Simulation summary

RPBE run on Mo/Mo(110), single adatom at a close-packed step with alternating Mo and Mg edge atoms (remark: the adatom is metastable, as it's lower once it enters or rearranges the surface; the added element's arrangement is assumed) finished: energy change for attachment to the step from the lower terrace, relative to the terrace site = -0.610 eV
RPBE run on Ir/Ta(110), single adatom at a close-packed step finished: energy change for attachment to the step from the lower terrace, relative to the terrace site = -0.488 eV
PBEsol run on lone Ir adatom at a square-microfaceted A step on Cu(111) (remark: the adatom is metastable, as it's lower once it enters or rearranges the surface) finished: energy change for attachment to the step from the lower terrace, relative to the terrace site = -1.341 eV
RPBE run on a single Ir adatom at a B step (with a triangular microfacet), with Ru in every second site of its edge, of Ir(111) (remark: the added element's arrangement is assumed) finished: energy change for attachment to the step from the lower terrace, relative to the terrace site = -0.895 eV
r2SCAN+rVV10 run on a single Rh adatom at an A step (with a square microfacet) of Rh(111) (remark: the slab's magnetism may be an artefact) finished: energy change for attachment to the step from the lower terrace, relative to the terrace site = -1.213 eV
r2SCAN+rVV10 run on a single Cu adatom at a B step (with a triangular microfacet) of Al(111) finished: energy change for attachment to the step from the lower terrace, relative to the terrace site = -0.965 eV
r2SCAN+rVV10 run on lone Ru adatom at a square-microfaceted A step on Pt(111) (remark: the adatom is metastable, as it's lower once it enters or rearranges the surface; the slab's magnetism may be an artefact) finished: energy change for attachment to the step from the lower terrace, relative to the terrace site = -1.226 eV
r2SCAN+rVV10 run on isolated Ir(ads) at step B (triangular microfacet) of Co(0001) (remark: the adatom is metastable, as it's lower once it enters or rearranges the surface) finished: energy change for attachment to the step from the lower terrace, relative to the terrace site = -1.022 eV
r2SCAN+rVV10 run on single Ru adatom at a B step of stepped Ru(0001) (triangular microfacet, every third step-edge site being Zn) (remark: the program warned about an electronic state; functionals disagree on its spin; the slab's magnetism may be an artefact; the added element's arrangement is assumed) finished: energy change for attachment to the step from the lower terrace, relative to the terrace site = -0.607 eV
r2SCAN+rVV10 run on single Pd adatom at an A-type step on Pd(111) (remark: the slab's magnetism may be an artefact) finished: energy change for attachment to the step from the lower terrace, relative to the terrace site = -0.825 eV
r2SCAN+rVV10 run on Ni monomer at a B step, the kind with triangular microfacets, on Ni(111) finished: energy change for attachment to the step from the lower terrace, relative to the terrace site = -0.870 eV
r2SCAN+rVV10 run on a single Mo adatom at a close-packed step of W(110) (remark: the slab's magnetism may be an artefact) finished: energy change for attachment to the step from the lower terrace, relative to the terrace site = -0.481 eV